| crystal | space group | case | theory | remark | surface energy [J/m²] |
|---|---|---|---|---|---|
| Fe4Co | Fmmm | (010) surface, 7.9 Å film | HSE | doubtful: it includes the strain energy of another functional's geometry | 2.31 |